With r²SCAN, we obtain for monoclinic La6NiRu2 in C2/m an average volume of lanthanum atoms by Bader partitioning of 31.8 Å3, an average volume of nickel atoms by Bader partitioning of 27.5 Å3 and an average volume of ruthenium atoms by Bader partitioning of 32.0 Å3. With r²SCAN, we obtain for NaSr2ReN4 in P21/m a m*_DOS (electrons) of 1.1 m₀, an effective density of states at the conduction band edge at 300 K of 2.9e+19 per cm³, a splitting between the lowest and second-lowest conduction bands of 0.71 eV, a hole eff. mass of 2.3 m₀, a density-of-states mass md* for holes of 5.8 m₀ and an effective DOS Nv (T = 300 K) of 3.5e+20 per cm³. Calculations on rhombohedral Sr3La3YTe8 in R-3m with r2SCAN+rVV10 yield a σ_abs/V for a small spherical nanoparticle in water at λ = 400–700 nm of 3.6 μm²/μm³ and a σ_abs/V for a small spherical nanoparticle in water at λ = 700–1350 nm of 7.2 μm²/μm³. With r2SCAN+rVV10, we obtain for monoclinic PdPt2Bi4 in C2/m a formation enthalpy of -0.27 eV per atom. With r2SCAN+rVV10, we obtain for tetragonal BaRuInP in P4/nmm a reflectance at a wavelength of 450 nm of 39 %, a reflectance at a wavelength of 550 nm of 45 %, a reflectance at a wavelength of 633 nm of 52 % and a reflectance at a wavelength of 650 nm of 53 %. With r2SCAN+rVV10 shifted to the HSE06 gap, we obtain for trigonal CsAgSnCl6 in P312 an ordinary refractive index at 589 nm of 1.72 and a refractive index nc at 589 nm of 1.70. With r²SCAN, we obtain for cubic TiMnNiAl in F-43m a Drude plasma frequency of 0.47 eV, a root mean square (RMS) electron velocity on the Fermi surface of 1.82 ×10⁵ m/s and a product of electrical resistivity ρ and carrier mean free path λ of 424 ×10⁻¹⁶ Ω m². With r²SCAN, we obtain for tetragonal PdCu3Al4 in P4/mmm a shear modulus of 56.7 GPa, a modulus of elasticity of 150 GPa, a Poisson ratio of 0.33, a ρ of 6.35 g/cm3, a modulus of hydrostatic compression of 143 GPa and a universal anisotropy index A^U of 2.2. With r²SCAN, we obtain for Ba2Gd(CO3)2F3 in Pbcn a mean Gd spin moment together with the spin it induces in its surroundings of 7 μB. Calculations on monoclinic Mg2CoWO6 in P2_1/c with r2SCAN+U yield an average partial charge on magnesium by Bader partitioning of 1.77 e, an average partial charge on cobalt by Bader partitioning of 1.44 e, an average partial charge on tungsten by Bader partitioning of 3.20 e and an average partial charge on oxygen by Bader partitioning of -1.36 e. Calculations on tetragonal YScGa6 in P4/mmm with r²SCAN yield a formation enthalpy of -0.52 eV per atom. With r2SCAN+U+rVV10, we obtain for triclinic K2PbCoCl6 in P-1 a hole effective mass at 16° from [101] of 1.1 m₀, a hole effective mass at 13° from the b axis of 2.5 m₀ and a hole effective mass at 17° from [11−1] of 21 m₀. Calculations on cubic TlHg2UF6 in Fm-3m with r2SCAN+U yield an average partial charge on thallium by Bader partitioning of 0.92 e, an average partial charge on mercury by Bader partitioning of 0.07 e, an average partial charge on uranium by Bader partitioning of 3.15 e and an average partial charge on fluorine by Bader partitioning of -0.70 e. Calculations on monoclinic Na2Li2P2S6 in C2/m with r²SCAN yield a minimum P–S interatomic distance of 2.02 Å, a minimum Li–S interatomic distance of 2.57 Å and a minimum Na–S interatomic distance of 2.85 Å. With r²SCAN, we obtain for tetragonal Ca2Ag3Ga4Sn in P-4m2 a cell volume per atom of 21.2 Å3/atom. Calculations on SrLaGaO4 in I4mm with r²SCAN yield an unsigned quadrupole coupling constant (QCC) of La of 60.0 MHz, a max. NQR freq. (La) of 12.9 MHz, a gallium electric field gradient (Vzz) of 4.36 ×10²¹ V/m², a Ga quadrupolar asymmetry parameter ηQ of 0.00, an unsigned quadrupole coupling constant (QCC) of Ga of 18.0 MHz and a max. NQR freq. (Ga) of 9.01 MHz.